DFT results

Crystal  Symmetry  Case  Functional  Remark  Result
VS2  -  sheet, +1.5% uniaxial strain along a shortest lattice vector, other dimensions held  GGA-PBE  -  largest local magnetic moment (spin contribution) 0.947 Bohr magnetons; strain energy 1.971 meV atom⁻¹; 2D uniaxial stress σ (positive in tension) 1.462 N/m
YGa4AlN6  Cm  -  SevenNet-l3i5 (machine-learned potential)  without LO-TO splitting  highest Γ-point phonon frequency 666 cm⁻¹